First-principles data

| formula | space group | case | method | result | lab value |
|---|---|---|---|---|---|
| tetragonal ZrTa₃C₄ | I4/mmm, tetragonal | dilute S solute | r²SCAN | ΔH_sol(S on C site) 0.39 eV; C-site substitutional solution enthalpy of S at solute saturation 2.53 eV; S_C defect relaxation volume ΔV_rel 10.8 Å3 | - |
| monoclinic In₂SiS₄ | C2/m, monoclinic | - | r²SCAN | net magnetization 0.00 Bohr magnetons per atom | - |
| trigonal Ca₅Ta₄O₁₅ | P3̄c1, trigonal | - | derived from HSE06, and from the study of self-trapping (r2SCAN, with the carrier's self-interaction removed), with any spin-orbit correction | computed band gap (including any spin-orbit correction) minus the self-trapped electron level depth 4.02 eV | - |
| orthorhombic TlCu₂O₂(110) slab | Imma, orthorhombic | - | r²SCAN | IP 4.53 eV | - |
| trigonal Zr₃TaFe₈ | P3m1, trigonal | - | r²SCAN | largest atomic magnetic moment 2.63 μB; μ_0M_s 1.01 T; abs((N_↑ − N_↓)/(N_↑ + N_↓)) at EF 15 %; energy of the lowest non-ferromagnetic order relative to the ferromagnetic state 45 meV per magnetic atom | - |
| triclinic Na₂Se₂O₇ | P1̄, triclinic | - | HSE | computed minimum vertical gap between the valence and conduction bands 5.30 eV; computed Eg (with SOC) 5.18 eV | - |
| orthorhombic LaNi₂Cu₂Al(010) slab | Cmmm, orthorhombic | no spin | r²SCAN | surface energy per unit area 1.56 J/m2 | - |
| In2SnTe | I-42d | - | QSGW | computed band gap Eg 0.31 eV | - |
| monoclinic Rb₆AlSb₃ | P2₁/m, monoclinic | - | G0W0@r2SCAN (with r2SCAN's spin-orbit coupling added) | computed lowest direct G₀W₀ quasiparticle gap including SOC 1.43 eV; computed difference between the direct and fundamental band gaps (G0W0+SOC) 0.10 eV | - |
| beta-cobalt(II) orthosilicate | - | - | r2SCAN+U | bulk modulus 191 GPa | Co2SiO4 (γ (spinel), Fd-3m): bulk modulus 210 GPa (isothermal) |
| tetragonal FeSn₂ (iron distannide) | I4/mcm, tetragonal | - | r²SCAN | volumetric mass density 8.42 g/cm^3; energy above the lowest-energy combination of other phases 127 meV per atom; cohesive energy Ec 3.57 eV per atom; density of states at the Fermi energy 0.19 per eV per atom | - |
| triclinic PtC₂O₄N₃H₈Cl₂ | P1̄, triclinic | - | r2SCAN+rVV10 | bulk modulus 22 GPa | - |